DFT results

Task: estimate the PET-MAD-S 1.6 (machine-learned potential) result for Co2Al5 (P63/mmc) (+0.8% biaxial strain in the (0001) plane).
Answer: energy relative to the unstrained cell 1.353 meV/atom and mean in-plane stress, positive in tension 1.985 GPa

Q: What does PBEsol give for SiGe (P3m1) (+0.8% biaxial strain in the (0001) plane)?
A: The energy relative to the unstrained cell is 1.634 meV/atom and the mean in-plane stress, positive in tension is 1.548 GPa.

Task: estimate the PBE result for InAl2PAs2 (Imm2) (+2.4% biaxial strain in the (010) plane).
Answer: energy relative to the unstrained cell 11.46 meV/atom and mean in-plane stress, positive in tension 3.075 GPa

Q: What does PET-MAD-S 1.6 (machine-learned potential) give for Al4In2N5P (No. 156) (+1% biaxial strain parallel to (0001), zero out-of-plane strain)?
A: The energy relative to the unstrained cell is 2.813 meV/atom and the mean in-plane stress, positive in tension is 3.293 GPa.

Q: What does MACE-MPA-0 (machine-learned potential) give for Ta3Mo2C5 (Immm) (-1% biaxial strain in the (100) plane)?
A: The energy relative to the unstrained cell is 4.647 meV/atom and the mean in-plane stress, positive in tension is -6.875 GPa.

Q: What does r2SCAN give for disodium carbonate (No. 12) ((001) in-plane biaxial strain of +3%)?
A: The energy relative to the unstrained cell is 7.576 meV/atom and the mean in-plane stress, positive in tension is 3.460 GPa.

Task: estimate the SevenNet-0 (machine-learned potential) result for HfCo2PdSi4 (Pm) (-2.25% biaxial strain in the (010) plane, other dimensions held).
Answer: energy relative to the unstrained cell 15.05 meV/atom and mean in-plane stress, positive in tension -8.088 GPa

Task: estimate the PBEsol result for BaO6SrZr2 (No. 225) ((111) in-plane biaxial strain of +0.8%).
Answer: energy relative to the unstrained cell 1.524 meV/atom and mean in-plane stress, positive in tension 2.311 GPa

Task: estimate the PBEsol result for Hg5S3SeTe (No. 160) ((0001) in-plane biaxial strain of -1.5%).
Answer: energy relative to the unstrained cell 3.452 meV/atom and mean in-plane stress, positive in tension -1.291 GPa

Q: What does MACE-MPA-0 (machine-learned potential) give for La2YLuO6 (P21/c) (+1% biaxial strain in the (001) plane)?
A: The energy relative to the unstrained cell is 2.203 meV/atom and the mean in-plane stress, positive in tension is 2.313 GPa.

Q: What does PBE give for TaW6 (No. 139) (+1.5% biaxial strain parallel to (001), zero out-of-plane strain)?
A: The energy relative to the unstrained cell is 14.97 meV/atom and the mean in-plane stress, positive in tension is 9.522 GPa.

Q: What does PBE give for CdS3Zn2 (No. 156) ((0001) in-plane biaxial strain of +2.4%)?
A: The energy relative to the unstrained cell is 8.414 meV/atom and the mean in-plane stress, positive in tension is 2.623 GPa.